Calculated properties

- triclinic C4H6AgN3O3S (P-1, no. 2): r²SCAN+rVV10 elastic stiffness C11 31.9 GPa, elastic stiffness C12 16.7 GPa, elastic stiffness C13 13.4 GPa, elastic stiffness C22 26.6 GPa, elastic stiffness C23 15.5 GPa, elastic stiffness C33 53.0 GPa